compound & symmetry & case & method & result \\
\hline
BeCdGe2As4 & I-4 & - & HSE & computed energy gap 1.01 eV \\
SnMgCu$_{2}$Te$_{4}$ & I$\bar{4}$2m, #121 & temperature: 300, carriers: electrons, doping: 19 & r²SCAN & electron mobility μ$_{e}$ at 300 K along the second-highest-mobility axis (AMSET) 728 cm²/(V s); POP share of the total electron scattering rate at 300 K (pure crystal) 90 %; polar optical phonon scattering rate of electrons in the pure crystal at 300 K 9.4 per ps; AMSET-calculated mobility at 300 K for an electron concentration of 10¹⁹ cm⁻³ 290 cm²/(V s); electrical conductivity at an electron concentration of 10¹⁹ cm⁻³ and 300 K (AMSET) 465 S/cm; peak n-type thermoelectric power factor S²σ at 300 K along the most favorable axis, from AMSET 17.7 μW/(cm K²) \\
KSbS2 & P21/c & (110) surface & r2SCAN+rVV10 & γ$_{surf}$ 0.29 J/m² \\
LiYAg2Sb2 & P-3m1 & - & r²SCAN & mean atomic volume 22.2 Å^3/atom \\